Calculated properties

zinc-blende BN, Mn incorporated on the B sublattice (Mn(B)), charge +2, spin 1, about Td symmetry, nucleus: N with 3 B at 1.58 Å and 1 Mn at 1.73 Å, 1.73 Å from the atom with the most spin, mean of 4 alike
functional: HSE06 hybrid DFT
isotropic hyperfine parameter A_iso of ¹⁴N: -3.70 MHz
dipolar hyperfine coupling T of ¹⁴N (A∥ = A_iso + 2T): -2.66 MHz
¹⁴N nuclear quadrupole coupling constant: 1.31 MHz
electric field gradient asymmetry parameter: 0.00
net spin within the atom's Voronoi cell: -0.066 electrons
PAW-sphere s spin population of the atom: -0.004 electrons

bare W(110) surface, C atom (bonded to H and 2 C, and to 3 W of the surface) of intact adsorbed tricarbonyl(1,3-cyclohexadiene)ruthenium, surface concentration Γ = 0.88 nm⁻²
functional: r²SCAN on r²SCAN+rVV10 geometries
remark: partly dissociated, with a bond stretched by over 18%
Bader charge on C in the ground state: -0.47 e
final-state Bader charge of C, including the core-hole charge: -1.19 e
increase in the adsorbate's Bader electron population with the core hole (an overestimate of the charge transfer): 0.81

C atom in an interstitial position near the boundary between nitrided SiO2 and 4H-SiC polar faces, 5.6 Å into the amorphous SiO2 from interface 1, the Si face, (0001), of 4H-SiC against nitrided SiO2, bonded to 1 O + 1 Si at charge +2, bonded to 1 O + 2 Si at charge -1
functional: TASK
remark: one site in one model; includes a wider rearrangement of the stack; not converged with the cell's size; the same calculation in HSE06 missed its lab check
U_eff = E(q+1) + E(q−1) − 2E(q) at q = +1: 0.69 eV

Ge (Fd-3m) substitutionally doped with 1.4×10²¹ cm⁻³ V (3.12 at.%), neutral dopants in a periodic supercell, undoped r2SCAN lattice parameters, without SOC, CBM taken at L
functional: LAK on r²SCAN geometries
remark: not checked against measurements
proportion of the CBM wavefunction residing on V: 3.9 %
CBM exchange splitting ΔE_ex (minority − majority): 0.030 eV

rhombohedral perovskite LaAlO3, vacancy-Hf pair (V(La)–Hf(Al)), minimum-energy configuration at every charge state
functional: HSE06 hybrid DFT
remark: rough, as the host's stress is far from linear; the supercell may bias an open shell's anisotropy; not checked against measurements
dE_f/dε_∥ ((001) biaxial strain, tension positive, charge state -1, E_F = E_VBM): -199 meV/%
lowest slope of formation energy vs. tensile strain among defect orientations, uniaxial stress along [100], charge -1, Fermi level at the valence band maximum: -171 meV/%
formation energy change per unit tensile strain under [100] uniaxial stress, highest value over orientations, q = -1, E_F at the valence band maximum: 25 meV/%

2-atom In nanocluster on a single-layer 1T-HfS2 nanosheet, most favorable stacked or standing-up configuration
functional: r²SCAN+rVV10
shortest In-In internuclear distance in the cluster: 3.03 Å
distance to the nearest surface S atom: 2.66 Å
cluster charge by Bader (QTAIM) partitioning: 1.11 e
net spin magnetisation of the cluster by Hirshfeld partitioning: 0.3 μ_B
adhesion energy relative to the free cluster frozen in its supported geometry (positive = bound): 1.63 eV

bilayer of a-ZrO2 on top of a-Al2O3, O atom (bonded to 3 Zr at 2.00 to 2.10 Å; 2.5 Å from the defect's centre; 1.5 Å into the amorphous ZrO2 from the interface) at an O vacancy (charge 0; 1.9 Å into the amorphous ZrO2 from the interface) in a stack
functional: HSE06 hybrid DFT
remark: one small model of the interface
ground-state IAO charge of O: -0.74 e

a-Ga-Zn-O (cation ratio Ga:Zn = 1:5), Zn atom (bonded to 3 O and 1 H; to 4 O without the defect; 1.54 Å from the defect) at an O vacancy holding one H (charge -1; as H on metal; the missing O was bonded to 1 Ga and 2 Zn; nearest metals Ga at 1.5 Å, Zn at 1.5 Å, Zn at 1.9 Å, Zn at 3.1 Å and Zn at 3.2 Å)
functional: LAK on r²SCAN geometries
remark: such values missed their lab check; a learned potential made the glass; it may ionize in a larger cell; metals trap two of the electrons, and in HSE06 such forms are almost never as stable as charge +1
C_Q(⁶⁷Zn): 17.9 MHz

amorphous In-Ga-Zn oxide (In:Ga:Zn = 10:1:1), O atom (bonded to 4 In at 2.12 to 2.21 Å), defect-free, quenched sample 6
functional: r2SCAN meta-GGA
remark: such values missed their lab check; a learned potential made the glass
¹⁷O quadrupole coupling constant (C_Q): 2.10 MHz
quadrupolar asymmetry parameter η_Q: 0.71

excess boron atom in a-Ti35Al15N50, in one cell, at the highest saddle of the easiest endless path, with nearby atoms N 1.37, Ti 2.00, Ti 2.06, Ti 2.18, Ti 2.40 Å away
functional: r2SCAN meta-GGA
remark: a learned potential made the glass
Bader effective charge of B: 0.21 e
partial atomic volume Ω_B (rough estimate): 13.6 Å³
ΔM_cell on adding B: -0.69 μ_B
Δr_max over all host atoms (found for Ti): 0.54 Å

amorphous Si3N4 surface with 4.3 F/nm² and 4.3 NH/nm², etch step (*N)SiF3 + CH3F(g) → *N(CH3) + SiF4(g) (CH3F breaking the last Si-N back bond; once the site has reacted with 2 HF), at the Si atom initially coordinated to three F at 1.57, 1.58 and 1.58 Å and one N at 1.67 Å, breaking the 1.67 Å bond, 1.16 nm² supercell
functional: r²SCAN+rVV10
remark: one patch of a glass that a learned potential made; one site of one small amorphous model; the surface is metastable, as it has a lower form
Si-F distance at the transition state (a bond that the reaction forms): 1.75 Å
N-C distance at the transition state (a bond that the reaction forms): 2.49 Å
scissile F–C bond length in the transition structure: 2.10 Å
scissile Si–N bond length in the transition structure: 1.78 Å
lower limit on the imaginary-mode frequency ν_i at the saddle point: 424 cm^-1

amorphous InGaZnO4 (cooled at 3 K/ps), H atom (neighbours Zn at 1.56 Å (which has 3 O), Zn at 1.65 Å (3 O); nearest O at 2.25 and 2.71 Å) at an O vacancy holding one H (charge -1; as H on metal; the missing O was bonded to 2 In and 1 Zn; nearest metals In at 1.8 Å, In at 1.9 Å, Zn at 2.2 Å, Ga at 3.3 Å and Zn at 3.5 Å)
functional: r2SCAN meta-GGA
remark: such values missed their lab check, which had only other elements; a learned potential made the glass; it may ionize in a larger cell; metals trap two of the electrons, and in HSE06 such forms are almost never as stable as charge +1
²H quadrupole coupling constant C_Q: 0.071 MHz
quadrupolar asymmetry parameter η_Q: 0.62

a-Ga-Zn-O (cation ratio Ga:Zn = 5:1), O atom (bonded to 3 Ga; 3.03 Å from the defect) at interstitial H (charge -1; as a hydroxyl; nearest metals Zn at 2.5 Å, Ga at 2.5 Å, Ga at 2.6 Å, Ga at 2.6 Å and Ga at 2.8 Å)
functional: HSE06 on r²SCAN geometries
remark: such values missed their lab check; a learned potential made the glass; metals trap two of the electrons
¹⁷O quadrupole coupling constant (C_Q): 4.98 MHz

AlH(CH3)2 on Al-terminated γ-TiAl(110) with 8.8 Cl nm⁻² preadsorbed, slab cell with a surface area of 1.37 nm²
functional: rev-vdW-DF2
remark: the surface itself rearranges; the layer rearranges into a lower form than its reference; it may split as it lands; the layer has a lower arrangement that the search missed; the search may have missed a lower arrangement of the layer; may include a further rebuilding of the surface; the layer is metastable
closest H(ads)–Al(surf) contact: 1.69 Å
Al–C bond distance in the adsorbate: 1.95 Å
Al–H bond distance in the adsorbate: 1.74 Å

clean strained Si(001)-(2×1), ε_∥ = −1.5%, reaction Sn (second layer) + Si (top layer) → Sn (top layer) + Si (second layer) (direct exchange between the top two layers; the two bonded atoms swap places directly, with no adatom or vacancy to help), in-plane supercell area 2.29 nm²
functional: HSE06-D3(BJ)//r²SCAN+rVV10
remark: not checked against measurements; a bare dimer is flat rather than buckled in some state; a spin crossing wasn't calculated; a structure isn't fully relaxed; its electronic state is in doubt
ΔE‡ (largest minimum-to-saddle-point energy rise): 1.04 eV
reverse barrier (largest rise from a minimum to a saddle): 1.49 eV

adsorbed H2O on Rh(211) with preadsorbed O at 7.5 atoms/nm², slab cell with a surface area of 1.07 nm²
functional: RPBE//rev-vdW-DF2
remark: the same calculation in rev-vdW-DF2 missed its lab check on clean surfaces
adsorption energy, with more negative values meaning stronger binding: -0.12 eV
adsorption energy difference from the bare surface (positive if weaker): 0.11 eV

initial complex of WH2F4 with BH3 on the gas-phase ligand-exchange pathway to WH3F3 + BH2F, 2S+1 = 1
functional: r²SCAN-D4//ωB97X-D3(BJ)
remark: not checked against measurements
298 K enthalpy referenced to the isolated reactants: -121.7 kJ/mol

clean Si(100)-p(2×2) with buckled dimers, one impact of a neutral 25 eV Br atom, impacting along the normal, in-plane distances 1.79 Å from the uppermost Si and 0.84 Å from an Si 1.4 Å below the top, at 0 K
functional: r²SCAN molecular dynamics
remark: not checked against measurements; a longer run might end differently; one trajectory, not a mean
relaxed bromine depth below the host's highest atom, negative above it, for the atom that stays: -1.8 Å
number of lost slab bonds between the atoms that remain, after relaxing: 2
number of new bonds in the slab between the atoms that remain, after relaxing: 3

SiO2 film on the Si(001) substrate, Si atom (bonded to 1 O at 1.61 Å, 1 H at 1.70 Å and 2 Si at 2.29 Å; bonded to the added H; 1.0 Å into the Si from the interface) at a regular Si-Si bond with added H (charge +1; 0.1 Å into the Si from the interface) in a stack
functional: HSE06 hybrid DFT
remark: one small model of the interface; the passivant doesn't stay bonded at the defect; the named bond stays whole, and another breaks
ground-state IAO charge of Si: 0.77 e

α-Al2O3(0001) slab with a fluorinated surface holding 15.3 F per nm², ligand transfer F* + TiCl4 → Cl* + TiFCl3, which hands Cl to a top Al atom (originally bonded to 3 O and 3 F; already with 2 Cl in place of as many F), 1.37 nm² slab cell
functional: ωB97M-V//r²SCAN+rVV10
remark: r2SCAN+rVV10 missed its lab check on barriers; a higher saddle may lie on the way; a lower path may exist; a surface atom is also pulled from its site; the saddle may be that of another motion
activation energy from the adsorbed state: 2.04 eV
E_TS relative to the separated reactants: 1.64 eV
reverse activation energy from an intermediate: 0.68 eV

gas-phase dissociative ionization e⁻ + Co(MeCp)(C4H6) → Co(MeCp)⁺ + 1,3-C4H6 + 2 e⁻, ligand: butadiene
functional: PBE0-D3(BJ)//ωB97X-D3(BJ)
remark: not checked against measurements; the double hybrid and the other functionals disagree
0 K thermochemical limit for the reaction: 8.88 eV

Mn atom inserted into amorphous HfSiO4, in the +3 charge state, mean over the most stable site of each cell
functional: r2SCAN meta-GGA
remark: a learned potential made the glass
Mn Bader charge: 1.82 e
N↑ − N↓: 4 μ_B

wz-ZnS with a cation-site Mg concentration of 25%, stress-free, single Zn36Mg12S48 special quasirandom structure, lowest-barrier path found without constraints for polarization reversal in 48 formula units
functional: DFT-LDA
remark: not checked against measurements
polarization switching barrier: 76.9 meV per formula unit

H-terminated Si0.5Ge0.5(100)-(2×1), one H per dimer atom, with added O at 19.6 nm⁻², recoil ejection of H from the surface, H knocked outward at 0° to the surface normal, starting 0.63 Å below the highest atom, 1 H-O bond to the substrate, 1.22 nm² supercell at 0 K
functional: r2SCAN meta-GGA
r(H–O) of the bond to the substrate prior to the kick: 0.96 Å
net Bader charge of the kicked hydrogen atom prior to recoil: 0.65 e
average QTAIM charge of the O atoms directly bonded to it before the impulse: -1.45 e

MgO (Fm-3m), B on Mg's site next to Ga on Mg's site, charge +1, spin 1/2, about Cs symmetry, nucleus: O with 6 Mg at 2.09 to 2.12 Å, 2.99 Å from the atom with the most spin
functional: HSE06 hybrid DFT
remark: this charge is never the stable one
¹⁷O isotropic hyperfine coupling constant: -7.59 MHz
anisotropic ¹⁷O hyperfine coupling constant b (A∥ = a + 2b): -0.36 MHz
¹⁷O quadrupole coupling constant: 0.45 MHz
electric field gradient asymmetry parameter: 0.07
net spin within the atom's Voronoi cell: 0.002 electrons
PAW-sphere s spin population of the atom: 0.001 electrons

polar orthorhombic (Pca21) ZrO2 with Ga on 6.25% of the cation sites and compensating vacancies on 1.56% of the O sites, (111) film at -1% biaxial strain, one quasi-random Zr30Ga2O63 cell, lowest unconstrained path found for polarization reversal in 32 formula units
functional: DFT (PBEsol)
remark: not checked against measurements; the polar phase is strongly distorted
polarization switching barrier: 18.0 meV per formula unit

hydroxylated anatase TiO2(001), with 4.7 terminal OH per nm², surface Ti atom (bonded to 6 O; 1.6 Å below the adsorbate-free surface's top heavy atom) beside reacted MeSO3H (split into CH3O3S (on Ti) and H (on O)), coverage 0.78 per nm²
functional: r²SCAN+rVV10
remark: the real surface's full reconstruction is left out; other products may be lower
min. Ti-O bond distance: 1.71 Å
maximum Ti–O bond length: 2.49 Å

Cd-doped 4H-SiC (P6₃mc, 3.0×10²¹ cm⁻³, 6.25% of Si sites substituted), neutral dopant in a periodic supercell, hexagonal site with 4 C neighbors, undoped r2SCAN lattice parameters, 3m site symmetry, without SOC
functional: r2SCAN meta-GGA
remark: not checked against measurements; another form is close in energy, and other methods may prefer it; the valence band edge is ill-defined
computed centroid of the second-lowest majority-spin impurity band in the band gap, measured from the valence band maximum: 0.59 eV
computed bottom of the second-lowest majority-spin impurity band in the gap above the valence band edge: 0.050 eV
computed E_top − E_VBM of the second-lowest majority-spin impurity band in the gap: 0.89 eV
filling of the second-lowest majority-spin dopant-induced band in the gap: 34 %
second-lowest majority-spin in-gap impurity-band weight on Cd: 21 %
fraction of the second-lowest majority-spin in-gap impurity band localized on the neighbors of Cd: 57 %

first intermediate in the aqueous cleavage of the Ge-N bond of GeF3-NHGe(OH)3 (a cluster model of the oxidised surface of a nitride of Ge) by F⁻, 3 further explicit waters, etchant at 1 mol/L, associative path; at this point: adduct
functional: B3LYP-D4/C-PCM
distance between the central Ge and the leaving N: 1.809 Å

HfO2 (amorphous, 6.7 surface F per nm²), Ru atom (bonded to 10 C) of intact adsorbed Ru(EtCp)2, surface concentration Γ = 0.84 nm⁻²
functional: PBEsol ΔSCF on r²SCAN+rVV10 geometries
remark: its lab check passed, but had no case like this; one small patch, and a learned potential made the glass; the surface is metastable, as it has a lower form; its calibration, in a metal, may not carry over; less sure for a transition metal in a compound
BE(Ru 3d5/2) relative to E_vac of the surface prior to adsorption (single-line experimental calibration): 285.56 eV

amorphous In-Zn oxide (In:Zn = 1:1), O atom (bonded to 2 In and 2 Zn; 2.62 Å from the defect) at an O vacancy with one H 3.4 Å away (charge -1; as H on metal; the missing O was bonded to 3 In and 1 Zn; the metals nearest to the vacant site are Zn at 1.6 Å, In at 1.9 Å, In at 1.9 Å, In at 2.8 Å and In at 3.4 Å)
functional: HSE06 on r²SCAN geometries
remark: such values missed their lab check; a learned potential made the glass; it may ionize in a larger cell; metals trap two of the electrons, and in HSE06 such forms are almost never as stable as charge +1
¹⁷O quadrupole coupling constant (C_Q): 2.10 MHz

4H-SiC, Ti-F pair (Ti(Si)–F(C)), 4H host, Si-sublattice h site and C-sublattice k site, 0 charge state, spin-1/2, near-Cs symmetry
functional: PBEsol on HSE06 geometries
total carbon spin population: 0.18 electrons
total fluorine spin population: 0.06 electrons
total silicon spin population: 0.32 electrons
total titanium spin population: 0.44 electrons